{"formula": "Cs3AlTe3 (1 0 -1)", "sg": "P2_1/c", "case": "outermost layer Te, subsurface Cs, Cs, Cs and Al", "xc": "r2SCAN+rVV10", "surface energy γ [J m-2]": 0.3}
{"formula": "C14 TaCo2 (10-10)", "sg": "P6_3/mmc", "case": "outermost layer Ta2Co, subsurface 2 Co", "xc": "r2SCAN", "surface energy γ [J m-2]": 2.8}
{"formula": "LaRhC2 (1 0 0)", "sg": "P4_1", "case": "outermost layer La2C, subsurface Rh2C3", "xc": "r2SCAN", "surface energy γ [J m-2]": 1.7}
{"formula": "SrRh2 (1 0 0)", "sg": "Fd-3m", "case": "outermost layer half a plane of Rh, subsurface Sr", "xc": "r2SCAN", "surface energy γ [J m-2]": 1.3}
{"formula": "Nb2RhPt (0 0 1)", "sg": "I4/mmm", "case": "outermost layer half a plane of RhPt, subsurface 2 Nb", "xc": "r2SCAN", "surface energy γ [J m-2]": 2.6}
{"formula": "MgAg2Ga (1 0 0)", "sg": "Fm-3m", "case": "outermost layer half a plane of Ag, subsurface MgGa", "xc": "r2SCAN", "surface energy γ [J m-2]": 1.0}
{"formula": "La5Ir2 (0 0 1)", "sg": "C2/c", "case": "outermost layer LaIr, subsurface La", "xc": "r2SCAN", "surface energy γ [J m-2]": 0.9}
{"formula": "MnHP2O7 (0 0 1)", "sg": "P2_1/c", "case": "outermost layer Mn, subsurface HO4", "xc": "r2SCAN+U", "surface energy γ [J m-2]": 0.6}
{"formula": "Ba4MgSi2N6", "sg": "Fddd", "case": "(010) surface, ending in N over Ba4MgSi2N4", "xc": "r2SCAN", "surface energy γ [J m-2]": 0.8}
{"formula": "Bi2O2(TeO3)", "sg": "Aem2", "case": "(120) surface, ending in Te over BiO", "xc": "r2SCAN+rVV10", "surface energy γ [J m-2]": 0.6}
{"formula": "La5Ge3 (10-11)", "sg": "P6_3/mcm", "case": "outermost layer La, subsurface Ge", "xc": "r2SCAN", "surface energy γ [J m-2]": 0.9}
{"formula": "YbCuW2O8 (0 0 1)", "sg": "P2/c", "case": "outermost layer half a plane of YbCu, subsurface O", "xc": "r2SCAN", "surface energy γ [J m-2]": 1.1}